Calculated properties

formula & symmetry & system & theory & remark & result \\
\hline
2H-SiC & #186 & neutral vacant C site (Va$_\text{C}$), under +1.5% of biaxial strain in the (0001) plane, 36-atom cell & DFT-r2SCAN & - & total spin moment m$_{s}$ of the cell 2 Bohr magnetons; maximum atom-resolved spin moment 0.167 Bohr magnetons \\
Na$_{2}$CaOF$_{2}$ & #123 & neutral vacant Ca site (Va$_\text{Ca}$), 24-atom cell & DFT-PBEsol & doubtful & total spin moment m$_{s}$ of the cell 2 Bohr magnetons \\
HfTiO$_{4}$ & #8 & Nb-on-Ti substitution (Nb$_\text{Ti}$) (6-fold site), 1 in 8 & DFT-PBE & - & total spin moment m$_{s}$ of the cell 1 Bohr magnetons; maximum atom-resolved spin moment 0.137 Bohr magnetons \\
Y$_{2}$Sc$_{3}$InN$_{6}$ & #8 & neutral vacant Y site (Va$_\text{Y}$) (site 1 of 2), 24-atom cell & DFT-PBE & doubtful & total spin moment m$_{s}$ of the cell 0.150 Bohr magnetons; maximum atom-resolved spin moment 0.031 Bohr magnetons \\
Ca$_{3}$AsCl$_{3}$ & #221 & neutral vacant Cl site (Va$_\text{Cl}$), 28-atom cell & DFT-PBEsol & - & total spin moment m$_{s}$ of the cell 1 Bohr magnetons; maximum atom-resolved spin moment 0.022 Bohr magnetons \\
beta-quartz-type BeF$_{2}$ & - & Cu-on-Be substitution (Cu$_\text{Be}$), 1 in 9 & PBEsol+D3(BJ) & - & total spin moment m$_{s}$ of the cell 1 Bohr magnetons; maximum atom-resolved spin moment 0.700 Bohr magnetons \\
3C-AlN & - & Se-on-N substitution (Se$_\text{N}$), 1 in 27 & DFT-PBEsol & doubtful & total spin moment m$_{s}$ of the cell 0.333 Bohr magnetons; maximum atom-resolved spin moment 0.002 Bohr magnetons \\
BaSrTi$_{2}$O$_{6}$ & #38 & N-on-O substitution (N$_\text{O}$) (site 4 of 4), 16.7% N & DFT (LDA) & - & total spin moment m$_{s}$ of the cell 0.974 Bohr magnetons; maximum atom-resolved spin moment 0.486 Bohr magnetons \\
GeSi$_{2}$N$_{4}$ & #9 & neutral vacant Ge site (Va$_\text{Ge}$), 28-atom cell & TPSS & - & total spin moment m$_{s}$ of the cell 4 Bohr magnetons; maximum atom-resolved spin moment 0.508 Bohr magnetons \\
HfSn3O8 & C222 & V substituting for Sn (site 2 of 2), 1 in 12 & DFT-r2SCAN & - & total spin moment m$_{s}$ of the cell 1 Bohr magnetons; maximum atom-resolved spin moment 0.807 Bohr magnetons \\
GaAl$_{5}$N$_{6}$ & #157 & C-on-N substitution (C$_\text{N}$) (site 2 of 3), 16.7% C & DFT-PBE & - & total spin moment m$_{s}$ of the cell 1 Bohr magnetons; maximum atom-resolved spin moment 0.266 Bohr magnetons \\
WMo3Se5Te3 & P3m1 & neutral H interstitial, 36-atom cell & vdW-DF-C09 & doubtful & total spin moment m$_{s}$ of the cell 0.210 Bohr magnetons; maximum atom-resolved spin moment 0.056 Bohr magnetons \\